{"compound": "Mo (molybdenum)", "space_group": "Im-3m, #229", "system": "complex of off-centre F_Mo with one H interstitial, pair at 2.13 Å in a cell of 108 lattice sites, no bridging host atoms, 5 Mo in the first shell of F, 3 in that of H", "method": "PBEsol on rescaled r2SCAN geometries", "remark": "not checked against measurements; may include binding to the vacancy beside F; the interaction reaches far, so further shells and periodic images may matter", "binding energy (positive if they attract) [eV]": 0.917}
{"compound": "Ru (ruthenium)", "space_group": "P6_3/mmc, #194", "system": "Ti_Ru-O_i pair, separated by 3.13 Å, 2 host atoms adjacent to both, 4 Ru around O, 96-site supercell", "method": "RPBE on rescaled r2SCAN geometries", "remark": "not checked against measurements; may not be converged with the k-mesh", "binding energy (positive if they attract) [eV]": 0.027}